First-principles data

Compound  Space group  Case  Method  Remark  Result
ordered In0.5Al0.5N  Pmc2_1, orthorhombic  beryllium interstitial defect  a hydrogen-like model (on r²SCAN's band mass)  a hydrogen-like estimate  defect donor level below the conduction band edge 0.03 eV; deepest defect level measured from the nearest band edge 0.11 eV
Y3Ga5O12 garnet  -  fluorine interstitial defect  r²SCAN, against HSE06's band edges  -  defect donor level below the conduction band edge 3.03 eV; deepest defect level measured from the nearest band edge 2.32 eV; defect acceptor level above the valence band edge 2.32 eV
Ti9SnO20  C2/m, monoclinic  chromium dopant on a titanium site  r²SCAN, against HSE06's band edges  -  defect donor level below the conduction band edge 2.23 eV; defect acceptor level above the valence band edge 1.44 eV; deepest defect level measured from the nearest band edge 1.44 eV
zinc silicate phase II  -  phosphorus interstitial defect  r²SCAN, against HSE06's band edges  -  defect donor level below the conduction band edge 1.20 eV; defect acceptor level above the valence band edge 3.85 eV; deepest defect level measured from the nearest band edge 2.24 eV
Sr5Ga6O14  P21/c  interstitial N  r²SCAN, against HSE06's band edges  -  defect donor level below the conduction band edge 2.67 eV; defect acceptor level above the valence band edge 3.38 eV; deepest defect level measured from the nearest band edge 2.10 eV
SnV4O12  C2, monoclinic  chromium dopant on a tin site  r²SCAN, against HSE06's band edges  -  defect donor level below the conduction band edge 3.10 eV; defect acceptor level above the valence band edge 2.28 eV; deepest defect level measured from the nearest band edge 1.95 eV; defect emission peak energy 1.71 eV; classical capture barrier 1.26 eV
CsLiCl2  P4/nmm  interstitial H  r²SCAN, against HSE06's band edges  -  defect donor level below the conduction band edge 2.85 eV; deepest defect level measured from the nearest band edge 2.85 eV; defect acceptor level above the valence band edge 3.64 eV; E_f(H_i⁺, EF = E_VBM) -0.96 eV
Ba7Bi4O  C2/m, monoclinic  lithium interstitial defect  r²SCAN+rVV10, against HSE06's band edges  -  defect donor level below the conduction band edge 0.16 eV; deepest defect level measured from the nearest band edge 0.16 eV
Cu3PSe2S2  Pmn2_1, orthorhombic  bismuth dopant on a selenium site  r²SCAN, against HSE06's band edges  -  defect donor level below the conduction band edge 0.76 eV; defect acceptor level above the valence band edge 1.43 eV; deepest defect level measured from the nearest band edge 0.76 eV
corundum-type Mg4Ta2O9  -  lithium interstitial defect  r²SCAN, against HSE06's band edges  -  defect donor level below the conduction band edge 1.04 eV; deepest defect level measured from the nearest band edge 1.04 eV
Ag2HgSiTeS3  Cm, monoclinic  nickel interstitial defect  r²SCAN+rVV10, against HSE06's band edges  -  defect donor level below the conduction band edge 0.64 eV; deepest defect level measured from the nearest band edge 0.45 eV
α-mercury sulfide  -  antimony dopant on a sulfur site  r²SCAN+rVV10, against HSE06's band edges  -  defect donor level below the conduction band edge 1.67 eV; defect acceptor level above the valence band edge 1.12 eV; deepest defect level measured from the nearest band edge 1.09 eV
ordered MgTe0.5Se0.5  R3m, rhombohedral  gold interstitial defect  r²SCAN+rVV10, against HSE06's band edges  -  defect donor level below the conduction band edge 1.20 eV; deepest defect level measured from the nearest band edge 1.20 eV
rock-salt magnesium selenide  Fm-3m, cubic  thallium dopant on a magnesium site  r²SCAN, against HSE06's band edges  -  defect donor level below the conduction band edge 1.51 eV; defect acceptor level above the valence band edge 1.33 eV; deepest defect level measured from the nearest band edge 1.33 eV
GaGeO3  P-31m, trigonal  nitrogen dopant on an oxygen site  r²SCAN, against HSE06's band edges  -  defect donor level below the conduction band edge 3.45 eV; deepest defect level measured from the nearest band edge 1.91 eV; defect acceptor level above the valence band edge 2.02 eV; classical capture barrier 0.31 eV; acceptor-related emission peak energy 1.08 eV
AgPS  Pnma, orthorhombic  zinc interstitial defect  r²SCAN, against HSE06's band edges  -  defect donor level below the conduction band edge 0.42 eV; deepest defect level measured from the nearest band edge 0.42 eV
beta-cadmium diphosphide  P4_32_12, tetragonal  fluorine interstitial defect  r²SCAN, against HSE06's band edges  -  defect donor level below the conduction band edge 1.49 eV; defect acceptor level above the valence band edge 0.65 eV; deepest defect level measured from the nearest band edge 0.65 eV
Cu3Ga3Te4Se2  C2, monoclinic  chromium dopant on a copper site  r²SCAN+rVV10, against HSE06's band edges  -  defect donor level below the conduction band edge 0.77 eV; deepest defect level measured from the nearest band edge 0.54 eV; defect emission peak energy 0.67 eV; classical capture barrier 1.14 eV
ordered Ge0.5Si0.5O2  P3_121, trigonal  beryllium interstitial defect  r²SCAN, against HSE06's band edges  -  defect donor level below the conduction band edge 2.87 eV; deepest defect level measured from the nearest band edge 2.87 eV
Lu2Mo4O15  P2_1/c, monoclinic  bromine interstitial defect  r²SCAN, against HSE06's band edges  -  defect donor level below the conduction band edge 2.51 eV; defect acceptor level above the valence band edge 2.26 eV; deepest defect level measured from the nearest band edge 2.26 eV
ordered Hf0.75Ti0.25O2  I-42m, tetragonal  scandium dopant on a hafnium site  r²SCAN, against HSE06's band edges  -  defect donor level below the conduction band edge 4.15 eV; deepest defect level measured from the nearest band edge 1.00 eV; defect acceptor level above the valence band edge 1.00 eV; classical capture barrier 0.98 eV; acceptor-related emission peak energy 2.63 eV
Ag2HgGeTe3S  Cm, monoclinic  lithium interstitial defect  a hydrogen-like model (on r²SCAN+rVV10's band mass)  a hydrogen-like estimate  defect donor level below the conduction band edge 0.01 eV; deepest defect level measured from the nearest band edge 0.01 eV
HP3-silicon disulfide  -  antimony dopant on a silicon site  r²SCAN, against HSE06's band edges  -  defect donor level below the conduction band edge 2.31 eV; defect acceptor level above the valence band edge 2.22 eV; deepest defect level measured from the nearest band edge 1.98 eV
ZnHfN2  P3m1, trigonal  gold interstitial defect  a hydrogen-like model (on r²SCAN's band mass)  a hydrogen-like estimate  defect donor level below the conduction band edge 0.01 eV
zircon-type scandium phosphate  -  nickel interstitial defect  r²SCAN, against HSE06's band edges  -  defect donor level below the conduction band edge 1.92 eV; defect acceptor level above the valence band edge 5.63 eV; deepest defect level measured from the nearest band edge 3.29 eV
ordered Ga0.25Al0.75N  Pm, monoclinic  carbon dopant on a nitrogen site  r²SCAN, against HSE06's band edges  -  defect donor level below the conduction band edge 4.14 eV; deepest defect level measured from the nearest band edge 1.66 eV; defect acceptor level above the valence band edge 1.66 eV; classical capture barrier 2.21 eV; acceptor-related emission peak energy 2.54 eV
TiSi2O6  C2/c  Sn on Ti's site  r²SCAN, against HSE06's band edges  -  defect donor level below the conduction band edge 4.27 eV; deepest defect level measured from the nearest band edge 0.94 eV
La2NHCl2  Ibam, orthorhombic  oxygen dopant on a hydrogen site  r²SCAN, against HSE06's band edges  -  defect donor level below the conduction band edge 2.75 eV; defect acceptor level above the valence band edge 1.27 eV; deepest defect level measured from the nearest band edge 1.27 eV
Ba4In2Te2Se5  P4/mbm  Cu on In's site  r²SCAN+rVV10, against HSE06's band edges  -  defect donor level below the conduction band edge 2.47 eV; defect acceptor level above the valence band edge 0.69 eV; deepest defect level measured from the nearest band edge 1.23 eV
GaAl3O6  P-1  interstitial S  r²SCAN, against HSE06's band edges  -  defect donor level below the conduction band edge 3.58 eV; defect acceptor level above the valence band edge 4.57 eV; deepest defect level measured from the nearest band edge 2.18 eV
Ag2MgGeO4  I-4  interstitial Mg  a hydrogen-like model (on r²SCAN's band mass)  a hydrogen-like estimate  defect donor level below the conduction band edge 0.05 eV; deepest defect level measured from the nearest band edge 0.19 eV
Bi7Ta3O18  P1  interstitial Be  r²SCAN, against HSE06's band edges  -  defect donor level below the conduction band edge 0.70 eV; deepest defect level measured from the nearest band edge 0.70 eV